Computed values

non-crystalline Ti18.8La17.4O63.8
functional: r2SCAN+rVV10
remark: a learned potential made the glass; this method failed its lab check; its conductivities tend to be low
Allen-Feldman thermal conductivity at 100 K: 0.419 W/mK
Allen-Feldman thermal conductivity at 150 K: 0.576 W/mK
Allen-Feldman thermal conductivity at 200 K: 0.690 W/mK
Allen-Feldman thermal conductivity at 250 K: 0.771 W/mK
Allen-Feldman thermal conductivity at 400 K: 0.901 W/mK
Allen-Feldman thermal conductivity at 500 K: 0.942 W/mK

non-crystalline Ge2Te3
functional: r2SCAN+rVV10
remark: a learned potential made the glass; this method failed its lab check; its conductivities tend to be low
Allen-Feldman thermal conductivity at 100 K: 0.146 W/mK
Allen-Feldman thermal conductivity at 150 K: 0.152 W/mK
Allen-Feldman thermal conductivity at 200 K: 0.155 W/mK
Allen-Feldman thermal conductivity at 250 K: 0.156 W/mK
Allen-Feldman thermal conductivity at 400 K: 0.157 W/mK
Allen-Feldman thermal conductivity at 500 K: 0.157 W/mK

amorphous Al75Y25 oxide
functional: r2SCAN+rVV10
remark: a learned potential made the glass
mass density ρm: 3.82 g/cm^3

non-crystalline SnO2, Mo-on-Sn substitution
functional: HSE
remark: this method failed its lab check; a learned potential made the glass
standard deviation of the (+2/+1) charge transition level above the VBM across sites: 0.30 eV